Simulation summary

| Formula | Space group | Theory | Mean electronic dielectric constant ε∞ | Long-wavelength index of refraction (isotropic average) |
|---|---|---|---|---|
| Sr2AlBiO6 | I4/m | AK13 | 4.197 | 2.049 |